Calculated properties

- C2NTi3 [Immm, no. 71]: r2SCAN logarithmic mean energy of the phonons that couple in r2SCAN 45.8 meV, London penetration depth without defects in r2SCAN 43 nm, coherence length without defects in r2SCAN 1265 nm, product of λ and the phonons' mean square energy in r2SCAN 1125 meV²